formula  space group  case  theory  result
monoclinic HfZrGeSiO8  Pm, No. 6  -  PBEsol  mean bond length at the Hf site for 6-fold coordination 2.058 angstrom; mean bond length at the Zr site for 6-fold coordination 2.071 angstrom
orthorhombic TaWMo2P4  Amm2, No. 38  S substitutional on P (next to 3 Mo, 1 Ta and 2 W), with 8.33% sulfur  r²SCAN  average DOS within approximately ±0.4 eV of the Fermi level 0.440 states/eV per atom
tetragonal Ba2Mn2OSe2F2(100) surface  I4/mmm, No. 139  8.5 Å slab  PBEsol  net magnetic moment μ 0.91 μB per atom
In2GaAlO6  R3  Pb substituting for In (site 2 of 2), 1 in 8  PBEsol  computed max. energy gap near EF 1.091 eV; computed energy of the lowest unoccupied state relative to the highest occupied state 0.000 eV
monoclinic HfSSe  P2/m, No. 10  two-dimensional crystal, N = 4 layers  PBE+D3(BJ)  ⟨dNN⟩ 2.580 angstrom; thickness excluding van der Waals radii 21.13 angstrom; average layer spacing d_avg 5.959 angstrom
cubic ScTaMo4  F-43m, No. 216  W substitutional on Mo, with 6.25% tungsten  revPBE  average DOS within approximately ±0.4 eV of the Fermi level 0.566 states/eV per atom
L12 AlFe3  -  neutral Fe on the Al site, calculated in a cell of 32 atoms  LAK  average DOS within approximately ±0.4 eV of the Fermi level 0.505 states/eV per atom; spin polarisation in the vicinity of the Fermi level -43.57 %; total spin moment per cell 62.71 Bohr magnetons; largest on-site spin moment 2.994 Bohr magnetons
Ge2PBr  -  sheet, under +2% of biaxial strain in its plane  PBEsol  ionization potential (IP) 5.51 eV
orthorhombic In2GaP3(100) surface  Imm2, No. 44  6.0 Å slab  PBE+D3(BJ)  ionization potential (IP) 5.08 eV
monoclinic CoNiCu(100) surface  C2/m, No. 12  12.2 Å slab  LDA  net magnetic moment μ 0.69 μB per atom
BiSb3Se2Te4  Pm  sheet, 2 layers  HSE06@PBE  computed band gap 0.64 eV
hexagonal NaBaP(10-10) surface  P-62m, No. 189  6.8 Å slab  r2SCAN+D3(BJ)-ATM  ionization potential (IP) 2.58 eV